Calculated properties

bare β-Si3N4(10-10), etch step COF2(g) → COF (on 1 N) + F (on 1 Si) (COF2 breaking its C-F bond), 1.32 nm² cell by r2SCAN+rVV10 -> out-of-plane dipole change per cell with the reaction products still adsorbed (relative to the surface before reaction, positive outwards) -0.25 e Å